Simulation summary

Q: What does LAK on r2SCAN geometries give for an O atom (bonded to 1 In and 2 Ga; 2.17 Å from the defect) at interstitial H (charge -1; as a hydroxyl; nearest metals Ga at 2.2 Å, Zn at 2.4 Å, Ga at 2.4 Å, In at 2.9 Å and Ga at 3.0 Å) in amorphous InGaZnO4 (remark: such values missed their lab check; a learned potential made the glass; metals trap two of the electrons, and in HSE06 such forms are almost never as stable as charge +1; includes a lasting rearrangement of the glass)?
A: The ¹⁷O quadrupolar coupling constant C_Q is 5.72 MHz.